Within DFT-PBEsol, pyrite-type PdF2 (remark: doubtful: a missing or small moment may come from starting with too little spin, or none) is found to have a DOS within ~0.4 eV of E_F of 0.678 states/eV per atom.

Within DFT-PBE, Heusler LiAg2Sn in Fm-3m is found to have a DOS within ~0.4 eV of E_F of 0.214 states/eV per atom.

Within PBE+D3, Na2Li4InSb in R-3m is found to have a DOS within ~0.4 eV of E_F of 0.322 states/eV per atom.

La2AuAgAl6 in Cmm2 was studied in RPBE, where its DOS within ~0.4 eV of E_F equals 0.284 states/eV per atom.

A carbon substitutional on silicon in ordered PdSi0.5Ge0.5 in Pmc21, orthorhombic (on 1 of 8 sublattice sites) was studied in DFT-r2SCAN, where its DOS within ~0.4 eV of E_F equals 0.270 states/eV per atom.

A neutral nitrogen self-interstitial in ordered Zr0.2Ti0.8N in R-3m, rhombohedral (40-atom supercell) was studied in r2SCAN+D3(BJ)-ATM, where its DOS within ~0.4 eV of E_F equals 0.369 states/eV per atom.

A neutral aluminum vacancy (next to 8 Al, 1 Nb and 3 Ta) in ordered Ta0.5Nb0.5Al3 in C2/m, monoclinic (24-atom supercell) was studied in DFT-r2SCAN, where its DOS within ~0.4 eV of E_F equals 0.359 states/eV per atom.

CoNi3Si8 in P4/mmm was studied in DFT-PBE, where its DOS within ~0.4 eV of E_F equals 0.194 states/eV per atom.